First-principles data

We ran r²SCAN+U on Cu3CdO4 [Pm-3n] and found that its net magnetic moment per magnetic atom with unconstrained spin directions is 0.00 Bohr magnetons.

When Co2PdZn2 [I4/mmm] is calculated with PBEsol, the mean atomic volume is 12.2 Å³/atom.

When Mg3InN3 [P4_2/nmc] is calculated with r²SCAN, the mean atomic volume is 13.3 Å³/atom.

When Ni2Pd5Zn [I4/mmm] is calculated with r²SCAN, the mean atomic volume is 13.7 Å³/atom.

When β-CuI [P6_3mc] is calculated with the RPA on formation and cohesion (on r²SCAN's orbitals), the compound formation energy from RPA total energies is -0.31 eV per atom and the cohesive energy in the random-phase approximation is 2.53 eV per atom. Measurements on CuI (F-43m) find a cohesive energy of 2.65 eV per atom. Measurements on CuI (marshite, F-43m) find a formation enthalpy of -67.8 kJ/mol (298 K).

We ran r²SCAN+U on LiCuO2 [I41/a] and found that its shear modulus G is 55 GPa and its elastic modulus is 139 GPa.

We ran r²SCAN on the MnCr2VTe6(2-1-11) surface [P-31m] and found that its E_surf is 0.48 J m⁻².

We ran r²SCAN+rVV10 on Y4FeAs4O [I4mm] and found that its maximum on-site magnetic moment is 2.86 Bohr magnetons, its magnetisation μ0M is 0.00 T, its abs(P(EF)) is 0.00 % and its E(lowest non-FM order) − E(FM) is -301 meV per magnetic atom.

When TiSi3 [Cmcm] is calculated with r²SCAN, the formation enthalpy is -0.28 eV per atom.

We ran r²SCAN on CoPdGe [Cmcm] and found that its formation enthalpy is -0.20 eV per atom.

When CuFe2GeC2O4F12 [Pmna] is calculated with r²SCAN+rVV10, the shear modulus G is 27 GPa and the elastic modulus is 70 GPa.

When FeGa2Al6 [P-62m] is calculated with PBEsol+DMFT at 600 K with a fixed double counting, paramagnetic, the band gap of the paramagnetic state from DMFT is 0.0 eV, the DMFT mass enhancement 1/Z is 1.50, the Sommerfeld coefficient γ per formula unit from DMFT is 15.0 mJ/(mol K²), the maximum root-mean-square z component of the instantaneous local moment in DMFT is 1.65 Bohr magnetons and the largest long-lived local moment along one axis in paramagnetic DMFT is 0.37 Bohr magnetons.

We ran r²SCAN+rVV10 on the TbMnAsTe(001) surface [Pmmn] and found that its E_surf is 0.48 J m⁻².

We ran r²SCAN+U+rVV10 on MnRhO2(SeO3) [P-1] and found that its mean atomic volume is 12.4 Å³/atom.

When Co7BeSi3 [R3m] is calculated with PBEsol (remark: the magnetic order is undecided), the total magnetic moment per atom is 0.42 μB/atom.

We ran r²SCAN on the KAl3Si(101) surface [I4mm] and found that its E_surf is 0.62 J m⁻².

When MgRu [P6_3/mmc] is calculated with r²SCAN, the mean atomic volume is 16.5 Å³/atom.

When Ti4Mn3Ga [Im-3m] is calculated with PBEsol, the mean atomic volume is 13.3 Å³/atom.

When Pd2Au2MoTe5 [Cmcm] is calculated with r²SCAN+rVV10, the maximum on-site magnetic moment is 1.24 Bohr magnetons, the magnetisation μ0M is 0.00 T, the abs(P(EF)) is 0.00 % and the E(lowest non-FM order) − E(FM) is -70 meV per magnetic atom.

When Ba3LaCuAs4 [P21/c] is calculated with r²SCAN, the mean atomic volume is 32.0 Å³/atom.

When ZnCo2MnO4 [I-42m] is calculated with r²SCAN+U, the bulk modulus B0 is 138 GPa.

We ran HSE06 on Zr3MoN5 [P-1] and found that its calculated VBM–CBM gap is 0.00 eV.

When NiCrO3 [P-1] is calculated with r²SCAN+U (remark: the magnetic order is undecided), the maximum on-site magnetic moment is 1.69 Bohr magnetons and the magnetisation μ0M is 0.00 T.

When Sr2Mg3S5 [Pmn2_1] is calculated with r²SCAN, the ρ is 2.74 g/cm³, the decomposition energy (negative if stable) is 46 meV atom⁻¹ and the cohesive energy is 4.30 eV per atom.

We ran r²SCAN+U on MnVO4 [I4_1md] and found that its maximum on-site magnetic moment is 2.73 Bohr magnetons, its magnetisation μ0M is 0.81 T and its E(lowest non-FM order) − E(FM) is 20.7 meV per magnetic atom.

When the Ni2FeSbO6(11-23) surface [R3] is calculated with r²SCAN+U (remark: may be polar), the E_surf is 1.47 J m⁻².

We ran r²SCAN on Ba2MgIrO6 [P6_3mc] and found that its formation enthalpy is -2.28 eV per atom.

We ran r²SCAN on Ba3ScInN4 [P2_1/m] and found that its mean atomic volume is 22.1 Å³/atom.

When Al2Ge2TeSe [R3m] is calculated with r²SCAN+rVV10, the ρ is 4.30 g/cm³, the decomposition energy (negative if stable) is 19 meV atom⁻¹ and the cohesive energy is 3.91 eV per atom.

When HfMnZn2 [R-3m] is calculated with r²SCAN, the maximum on-site magnetic moment is 3.96 Bohr magnetons, the magnetisation μ0M is 0.42 T, the abs(P(EF)) is 46 % and the E(lowest non-FM order) − E(FM) is -41 meV per magnetic atom.

We ran r²SCAN+rVV10 on the Ni2CdPb(110) surface [Fm-3m] (non-spin-polarized) and found that its E_surf is 1.00 J m⁻².

When florenskyite (TiFeP) is calculated with r²SCAN, the maximum on-site magnetic moment is 2.06 Bohr magnetons, the magnetisation μ0M is 0.00 T, the abs(P(EF)) is 0.00 % and the E(lowest non-FM order) − E(FM) is -53 meV per magnetic atom.